Computed values

Formula & Symmetry & Case & Functional & E$_{surf}$ [J/m^2] \\
\hline
D8m pentatungsten trisilicide (100) surface & - & W termination above Si & r2SCAN & 2.48 \\
strontium copper iridium oxide (Sr$_{3}$CuIrO$_{6}$) & C2/c, no. 15 & (11$\bar{1}$) surface plane, Sr termination above Sr and 2 O & r2SCAN & 1.03 \\
AgScSe2 & P-3m1 & (10-12) surface, ending in Se over AgSc & r2SCAN & 0.35 \\
B12 H18 N2 Na2 (10$\bar{1}$0) surface & P$\bar{3}$m1, no. 164 & H termination above H and NaN & r2SCAN+rVV10 & 0.15 \\
Mg3MnH7 & P63/mmc & (21-30) surface, ending in half a plane of H over 2 H (out of Mg2H3), Mg2H (out of Mg2H3), half a plane of H and Mg2Mn2 & r2SCAN & 0.68 \\
VMoO$_{5}$ (vanadyl molybdate) & P4/n, no. 85 & (001) surface plane, O termination above V and 4 O & r2SCAN+rVV10 & 0.36 \\
Cs3(B12H12)Br & R-3m & (10-11) surface, ending in half a plane of Cs2Br over H & r2SCAN & 0.26 \\
Ba$_{3}$Sn$_{5}$ intermetallic & Cmcm, no. 63 & (001) surface plane, half a plane of Ba termination above Sn & r2SCAN & 0.64 \\
Sb$_{2}$S$_{3}$ (antimony sulfide) & C2/m, no. 12 & (20$\bar{1}$) surface plane, SbS termination above SbS and S & r2SCAN+rVV10 & 0.21 \\
Co1 O14 S2 Te2 Y2 (010) surface & P$\bar{1}$, no. 2 & O termination above O and OTe & r2SCAN+U & 0.36 \\
thortveitite-type manganese(II) pyrophosphate (110) surface & - & 2 O termination above Mn & r2SCAN+U & 0.58 \\
CuPt-ordered In2SbAs & R3m & (11-20) surface, ending in In2SbAs over In2SbAs & r2SCAN+rVV10 & 0.56 \\
rock-salt MgS & Fm-3m & (210) surface, ending in MgS over MgS & r2SCAN & 0.77 \\
HfRhCuSn intermetallic & F$\bar{4}$3m, no. 216 & (100) surface plane, half a plane of RhCu termination above HfSn & r2SCAN & 1.84 \\
gallium vanadium oxide (Ga$_{2}$VO$_{4}$) & Imma, no. 74 & (101) surface plane, half a plane of V termination above Ga & r2SCAN & 1.21 \\
nickel palladium silicide (NiPd$_{3}$Si$_{4}$) & P2$_{1}$/m, no. 11 & (100) surface plane, half a plane of Pd termination above Si & r2SCAN & 1.85 \\